DFT results

Calculations on O₄SiSn (space group I-4) with r2SCAN yield a computed electronic band gap of 3.95 eV.
Calculations on Ba₄GeP (space group P4/mmm) with HSE06 yield an electronic density of states near the Fermi level (within about 0.2 eV) of 0.546 states/eV per atom.
With HSEsol, we obtain for AlAsBa₂O₆ (space group Fm-3m) a m_e* of 0.26 m₀.
With AM05, we obtain for ScTiV2P2 (space group I4mm) an electronic density of states near the Fermi level (within about 0.2 eV) of 0.400 states/eV per atom.
With PBEsol, we obtain for CsRbCa2Bi2 (space group P4mm) a computed smallest direct gap of 1.127 eV.
Calculations on 3R-S₂W with DD-r2SCANH yield a computed electronic band gap of 1.61 eV. Experimentally, S2W (R3m) has an optical gap of 2.07 eV (3R).
Calculations on CuInAl3GaO8 (space group R3m) (-1.5% biaxial strain in the (0001) plane) with r2SCAN (remark: without LO-TO splitting) yield a maximum zone-center phonon frequency (no LO-TO splitting) of 800 cm⁻¹.
Calculations on Ba₅OSb₂Se (space group P4/mmm) with r2SCAN (remark: without LO-TO splitting) yield a maximum zone-center phonon frequency (no LO-TO splitting) of 229 cm⁻¹.
With PBEsol, we obtain for GaO₄V (space group F-43m) a V/N of 22.3 Å³ per atom.
With LDA, we obtain for Sn2GePb9 (space group P3m1) an E_f of 0.22 eV per atom.
Calculations on GeSiZr₄ (space group I422) with HSE06 (remark: doubtful: it includes the strain energy of another functional's geometry) yield an E_f of -0.86 eV per atom.
Calculations on RbKTl2Br2Cl2 (space group P2/m) with mBEEF yield a mixing enthalpy with respect to P2/m RbKTl₂Cl₄ and P2/m RbKTl₂Br₄ of 10.44 meV per atom.
With AM05, we obtain for Pd7Al (space group Fm-3m) an E_f of -0.33 eV per atom.
With r2SCAN, we obtain for Al₂PdPt₃Y₂ (space group P3m1) an E_f of -1.21 eV per atom.
Calculations on B₂BiKO₆ (space group R-3) with HSE06 yield a computed smallest direct gap of 3.789 eV.
With r2SCAN, we obtain for Na₃O₄Re (space group I-42m) an E_f of -1.79 eV per atom.
With HISS, we obtain for Zr3N2 (space group R-3m) (remark: without LO-TO splitting) a maximum zone-center phonon frequency (no LO-TO splitting) of 513 cm⁻¹.
With PBEsol, we obtain for AlN₂Sc (space group P3m1) ((0001) biaxial strain, ε = -2.4%) (remark: without LO-TO splitting) a maximum zone-center phonon frequency (no LO-TO splitting) of 770 cm⁻¹.
Calculations on PdPtTi₆ (space group Pm-3) with EAM (force field) yield an incompressibility of 128 GPa.
Calculations on FeLaO₆Sr₂ (space group Fm-3m) with HSE06 (remark: not the ground state) yield a computed electronic band gap of 2.34 eV.
Calculations on MgO₃Zn₂ (space group P3m1) ((0001) biaxial strain, ε = +2%) with LDA yield a strain energy E_s of 7.627 meV per atom and a direction-averaged in-plane stress σ_ip (positive for tension) of 5.333 GPa.
With PET-OMat-S (machine-learned potential), we obtain for GaInN₄Sc₂ (space group Amm2) (-2.4% [100] uniaxial strain) a V/N of 14.1 Å³ per atom.
Calculations on Hg₅Se₂Te₃ (space group I-4m2) with Stillinger-Weber (force field) yield a C44 of 19.25 GPa, a Poisson's ratio (Voigt–Reuss–Hill average) of 0.345, a v_L (polycrystal) of 2.857 km s⁻¹, a transverse wave speed c_T in a polycrystalline solid of 1.389 km s⁻¹ and a Debye temperature from elastic constants of 147.3 K.
Calculations on Fe₃OPd (space group Pm-3m) with PBEsol yield an electronic density of states near the Fermi level (within about 0.2 eV) of 0.832 states/eV per atom, a degree of spin polarisation around E_F of -83.44 %, an arithmetic mean of the Voigt and Reuss shear moduli of 83.53 GPa, a Young's modulus E in the Hill approximation of 220.6 GPa, a C11 of 321.9 GPa and a C12 of 146.3 GPa.